Calculated properties

kyanite (Al₂SiO₅) (space group P1̄), Au incorporated on the Al sublattice (Au_Al) (site 4 of 4), substituted fraction x = 1/8 by DD-r2SCANH → computed gap between filled and empty levels 4.075 eV, net spin moment of the cell 2 μB, largest spin moment on one atom 1.088 μB
Cs₇KCd₄Pb₄ (space group P1), far configuration by DFT-PBEsol → computed gap between filled and empty levels 0.180 eV
Hf₃Pt₂S₃Se₇ (space group P3m1) by DFT (LDA) → computed gap between filled and empty levels 0.042 eV
chalcopyrite copper indium disulfide, Pt incorporated on the Cu sublattice (Pt_Cu), dopant: Pt, 25% by hybrid DFT (HSE06) → computed gap between filled and empty levels 0.000 eV
In₅AsSb₄ (space group Cm), neutral In-on-Sb antisite (In_Sb) (site 3 of 4), simulation box of 30 atoms by hybrid DFT (HSE06) → computed gap between filled and empty levels 0.000 eV
GaAlPSb (space group P3m1), neutral Ga-on-P antisite (Ga_P) (site 1 of 3), simulation box of 48 atoms by TM (remark: doubtful: the moment doesn't fit the electron count, so bands are partly filled on this k-mesh) → computed gap between filled and empty levels 0.000 eV
8H-zinc monosulfide, Bi incorporated on the S sublattice (Bi_S) (site 1 of 4), substituted fraction x = 1/32 by CAM-B3LYP → computed gap between filled and empty levels 0.000 eV
Bi₅SbTe₉ (space group P3m1), neutral Te vacancy (V_Te) (site 5 of 9), simulation box of 45 atoms by DSH+SOC (remark: doubtful: the k-points may have missed a band edge, or a crossing of bands) → computed gap between filled and empty levels 0.177 eV
Bi₂InSb₃Te₉ (space group P3m1), neutral F at an interstitial site (Fᵢ), simulation box of 45 atoms by rVV10 → computed gap between filled and empty levels 0.000 eV
In₂Ga₄PSb₅ (space group P3m1) by hybrid DFT (HSE06) → computed gap between filled and empty levels 0.000 eV
ZnSnAsSb (space group I2₁2₁2₁), Ag incorporated on the Zn sublattice (Ag_Zn), substituted fraction x = 1/10 by hybrid DFT (HSE06) (remark: doubtful) → computed gap between filled and empty levels 0.000 eV
sulphotsumoite (Bi₃Te₂S) by r2SCANh → computed gap between filled and empty levels 0.157 eV